formula & space group & case & functional & result \\
\hline
Fe₃Co₂ & P3̄m1 & (0001) biaxial strain, ε∥ = -4.5%, ε⊥ = 0 & DFT-PBEsol & density of states within about 0.2 eV of the Fermi energy 0.826 states/eV per atom; spin polarization around the Fermi energy -24.53 %; largest atomic spin magnetic moment 2.620 μ_B; strain energy per atom 76.45 meV/atom; average of the two in-plane principal stresses (tension taken as positive) -24.19 GPa \\
Sc₆MgZnO₂ & Fm3̄m & -0.8% biaxial strain parallel to (110) & DFT-HSE06 & density of states within about 0.2 eV of the Fermi energy 0.405 states/eV per atom; strain energy per atom 1.577 meV/atom; average of the two in-plane principal stresses (tension taken as positive) -1.890 GPa \\
MoRh₃Co₂ & P6̄m2 & - & HLE17 & density of states within about 0.2 eV of the Fermi energy 0.858 states/eV per atom; spin polarization around the Fermi energy -29.50 %; largest atomic spin magnetic moment 1.930 μ_B \\
NiIr₂Se₄ & C2/m & -2.4% strain applied along the [001] axis & EV93 & density of states within about 0.2 eV of the Fermi energy 0.738 states/eV per atom \\
Au₃Mg₄ & I4/mmm & +2.4% biaxial strain parallel to (110) & rMS-RPBEl & density of states within about 0.2 eV of the Fermi energy 0.312 states/eV per atom \\
Ta₄VPd & Amm2 & - & DFT-PBEsol & density of states within about 0.2 eV of the Fermi energy 0.893 states/eV per atom \\
Ba₂Mg₅Si₃ & P4mm & - & DFT-PBEsol & density of states within about 0.2 eV of the Fermi energy 0.338 states/eV per atom \\
NbSnPtS6 & P3m1 & at 1 GPa & LAK & density of states within about 0.2 eV of the Fermi energy 0.258 states/eV per atom \\